Computed values

Nd$_3$In$_4$Ge in I4/mcm; r²SCAN; atomic volume 26.8 Å^3/atom
In$_2$Ga$_3$As$_3$S$_3$ in Pmm2; MPB, on r2SCAN with the gap of HSE06; smallest centre-to-centre separation of a waveguide pair at λ = 1550 nm 1337 nm
CrMnP2 in Pmc21; r²SCAN; magnetic moment 0.00 μB per atom
Sr$_2$Bi$_2$O$_2$S$_3$ in C2/m; r2SCAN+rVV10; mass density 5.93 g/cc; cohesive energy per atom 4.39 eV per atom